Compound & Space group & System & Theory & Remark & Result \\
\hline
monoclinic ZrO2 & P21/c & C–La defect pair (C_O–La_Zr), +3 charge state, on the oxygen site with 3 zirconium neighbors between 2.05 and 2.16 Å & r²SCAN & - & Bader charge of O (one atom 1.7 Å from the defect's centre) -1.32 e; Bader charge of O (one atom 2.4 Å from the defect's centre) -1.30 e; Bader charge of O (one atom 2.7 Å from the defect's centre) -1.35 e; Bader charge of Zr (one atom 2.7 Å from the defect's centre) 2.60 e; Bader charge of O (one atom 2.8 Å from the defect's centre) -1.36 e; Bader charge of O (mean over 2 atoms 2.9 Å from the defect's centre) -1.31 e \\
In2O3(111) (bixbyite, hydroxylated, bridging OH: 3.4 nm⁻²) & - & O atom (in C2H6InO3; bonded to H and O; donating an H bond to O) of the adsorbed product of the step O-InMe2* + O3 → O-InMe(CH2-OOOH)* (earlier: InMe3 binds at O-H and loses Me as CH4), 0.56 nm⁻² coverage & r2SCAN on r2SCAN+rVV10 geometries & the product may have lower forms; less sure, as electrons probably drifted into a level that the hole pulls down & Bader charge of O (with the core hole, counting its charge) -0.45 e; adsorbate's gain of Bader electrons with the core hole (which overstates the charge transfer) 0.28 \\